| formula | space group | system | functional | remark | maximum magnetic moment per atomic site [μB] | minimum atomic magnetic moment m<sub>min</sub> (negative when opposite to the largest moment) [μB] | net magnetic moment per 9-atom cell (sum of atomic moments) [μB] |
|---|---|---|---|---|---|---|---|
| TiSi<sub>2</sub> | Fddd, No. 70 | free-standing wire, 0.58 nm across and running along [100],, with a the shortest axis and c the longest, 9 atoms per repeat, as Ti3Si6 | PBEsol on rescaled r2SCAN geometries | partly reconstructed from the ideal cut | 0.62 | -0.01 | 1.37 |